Calculated properties

## intermetallic Y3Zr2PbSn2 (Cmcm, no. 63), (100)-oriented surface
DFT (r2SCAN) results
surface energy: 1.2 J/m²

## bismuth oxide (Bi2O3) (Fd-3m, no. 227), without spin polarization
hybrid DFT (HSE06) results
computed band gap: 4.1 eV
observed: Bi2O3 (α, monoclinic, P21/c): band gap = 2.8 eV

## Y3Zr2Sn2Sb (Cmcm)
a calculation of the electrons' pair interaction (RPA screening on LDA's bands) results
screened Coulomb repulsion μ: 0.39

## Ni3BeSi2 (P212121)
DFT (r2SCAN) results
magnetic moment: 0.0 μB per atom

## cesium niobium sulfide (Cs4Nb20S41) (R3m, no. 160)
r2SCAN+rVV10 results
density: 3.69 g/cm³
energy above competing phases: 26 meV/atom
cohesive energy: 5.37 eV/atom
states at Fermi level: 0.37 per eV per atom

## cubic perovskite KMgF3
DFT (r2SCAN) results
formation energy: -3.6 eV per atom

## cobalt germanide (Co7Ge2) (P-3m1, no. 164)
DFT (r2SCAN) results
shear modulus: 79 GPa
Young's modulus: 208 GPa

## TlBa2F7 (R-3), interstitial Ag
DFT (r2SCAN) results
remark: may include the filling of a band
binding energy of one added Ag atom: 0.07 eV

## Mg3Pt3Au2Be (P-62m), (10-10) surface
DFT (r2SCAN) results
surface energy: 1.2 J/m²

## Cu2ReCl6 (P21/c)
r2SCAN+rVV10 results
largest atomic moment: 1.72 μB
magnetisation: 0.00 T
lead of parallel spins over the best other order: -31 meV per magnetic atom

## Y7H2O7F5 (R3, no. 146)
DFT (r2SCAN) results
formation energy: -3.7 eV per atom

## manganese rhodium telluride (MnRhTe4) (P21/m, no. 11)
DFT (r2SCAN) results
volume: 26 Å³ per atom